DFT results

Compound, Case, Method, Remark, Bader charge of the reacting As atom at the transition state [e], Bader charge of the reacting Cl atom at the transition state [e]
bare InAs(110) surface, "etch step (*AsH)(*Cl)InCl2 → the surface without it + InCl3(g) (InCl3 leaving; once the site has reacted with 3 HCl), 1.57 nm² supercell", r²SCAN+rVV10, it's only for a move to another site; the saddle may be that of another motion, -0.27, -0.65